triclinic CsYIn2Br3Cl3 [P1, #1]
functional: MS1
heat of formation: -1.6 eV atom⁻¹